First-principles data

quartz (silica) (space group P3221, No. 154), carbon–hafnium defect pair (C_{Si}–Hf_{Si}), charge 0, atom: O with 1 C at 1.36 Å and 1 Hf at 1.96 Å, 1.4 Å from the defect by r2SCAN => O Bader charge q (ground state) -1.24 e, change in O Bader charge relative to the perfect crystal 0.38 e